Calculated properties

## Ga3ZrY (space group Cmcm, #63)
r²SCAN results
4d-projected local density of states at the Fermi level per eV per yttrium atom: 0.64
4d-projected local density of states at the Fermi level per eV per zirconium atom: 0.82
4s-projected local density of states at the Fermi level per eV per gallium atom: 0.009
4p-projected local density of states at the Fermi level per eV per gallium atom: 0.13

## GaRh5Ta4 (space group Pmmm, #47)
r²SCAN results
unscreened Drude plasma energy: 5.56 eV
minimum principal-axis bare plasma energy ħω_p,min: 3.11 eV
ħω of the lowest plasmon: 10.40 eV
total solar absorptance of an opaque surface: 38 %
fraction of daylight transmitted by a 10-nm-thick film: 19 %
width of the hyperbolic frequency range: 0.00 eV